Simulation summary

LAK on r2SCAN geometries run on amorphous InGaZnO4 (a-InGaZnO4), O atom (bonded to 1 In, 1 Ga and 1 Zn; 2.70 Å from the defect) at an O vacancy holding one H (charge +1; as H on metal; the missing O was bonded to 3 In and 1 Ga; nearest metals In at 1.9 Å, In at 2.1 Å, Ga at 2.4 Å, In at 2.4 Å and Ga at 3.3 Å) (remark: such values missed their lab check; a learned potential made the glass; includes a lasting rearrangement of the glass; the sign means little, as η is near 1) finished: ¹⁷O quadrupolar coupling constant C_Q = 4.31 MHz